Simulation summary

* zirconium solute at the Σ3[1$\bar{1}$0](111) symmetrical tilt grain boundary in body-centered cubic molybdenum, one segregated atom for every 0.69 nm² of boundary: DFT-PBEsol (remark: only its sign in r2SCAN was checked against measurements) change in Griffith work of interfacial separation per solute atom (Rice-Wang, negative if embrittling), solute at the energetically preferred site on either fracture surface -0.58 eV